Q: What does r²SCAN+D3(BJ) give for In4S4TeSe (space group #44)?
A: The computed energy band gap is 2.0 eV.

Task: estimate the HSE06 hybrid DFT result for ScPtPdIn (space group #216) (-3.6% biaxial (111) strain at constant perpendicular cell length).
Answer: computed energy band gap 0.0 eV

Task: estimate the WC result for WC-type TaC.
Answer: computed energy band gap 0.0 eV

Task: estimate the HSE06 hybrid DFT result for NaF (space group #194).
Answer: computed energy band gap 7.7 eV
Measurements on NaF (Fm-3m) find a band gap of 11.5 eV (approximate value).